DFT results

gaseous Si(OMe)3(OPh)⁺ (doublet, cation of: trimethoxy(phenoxy)silane) was studied in ωB97X-D3(BJ), where its shortest Si-O distance (center to ligand) equals 1.597 Å, its longest Si-O distance (center to ligand) equals 1.737 Å, its smallest O-Si-O angle equals 100 degrees and its largest O-Si-O angle equals 118 degrees. gaseous Si(OMe)(OEt)⁻ (doublet, anion of: ethoxo(methoxo)silicon) was studied in ωB97X-D3(BJ) (remark: more diffuse functions might bind the anion more; the ion is at best metastable), where its shortest Si-O distance (center to ligand) equals 1.717 Å, its longest Si-O distance (center to ligand) equals 1.744 Å and its O-Si-O angle equals 96 degrees. gaseous Si(OMe)3(OPh) (name: trimethoxy(phenoxy)silane) was studied in ωB97X-D3(BJ), where its shortest Si-O distance (center to ligand) equals 1.626 Å, its longest Si-O distance (center to ligand) equals 1.639 Å, its smallest O-Si-O angle equals 106 degrees and its largest O-Si-O angle equals 113 degrees. gaseous Si(OH)(OMe)2⁺ (singlet, cation of: hydroxodimethoxosilicon) was studied in ωB97X-D3(BJ), where its shortest Si-O distance (center to ligand) equals 1.556 Å, its longest Si-O distance (center to ligand) equals 1.575 Å, its smallest O-Si-O angle equals 119 degrees and its largest O-Si-O angle equals 121 degrees. Within ωB97X-D3(BJ), gaseous SiOCl(OH) (name: chloro(hydroxo)oxosilicon) is found to have a shortest Si-O distance (center to ligand) of 1.508 Å, a longest Si-O distance (center to ligand) of 1.615 Å, a Si-Cl distance of 2.001 Å, a smallest Cl-Si-O angle of 106 degrees, a largest Cl-Si-O angle of 127 degrees and a O-Si-O angle of 128 degrees. Within ωB97X-D3(BJ), gaseous Si(OH)(OEt)2⁺ (singlet, cation of: diethoxo(hydroxo)silicon) is found to have a shortest Si-O distance (center to ligand) of 1.559 Å, a longest Si-O distance (center to ligand) of 1.579 Å, a smallest O-Si-O angle of 119 degrees and a largest O-Si-O angle of 122 degrees. gaseous Si(OMe)3(OCH2CF3) was studied in PBE0-D3(BJ), where its shortest Si-O distance (centre to ligand) equals 1.623 Å, its longest Si-O distance (centre to ligand) equals 1.637 Å, its intrinsic atomic orbital charge on the central Si equals 1.83 e and its Bader charge on the central Si equals 3.27 e. Within ωB97X-D3(BJ), gaseous Si(OEt)2 (name: diethoxosilicon) is found to have a shortest Si-O distance (center to ligand) of 1.637 Å, a longest Si-O distance (center to ligand) of 1.659 Å and a O-Si-O angle of 101 degrees. gaseous Si(OEt)4⁺ (doublet, cation of: tetraethoxysilane (TEOS)) was studied in ωB97X-D3(BJ), where its shortest Si-O distance (center to ligand) equals 1.589 Å, its longest Si-O distance (center to ligand) equals 1.783 Å, its smallest O-Si-O angle equals 101 degrees and its largest O-Si-O angle equals 120 degrees.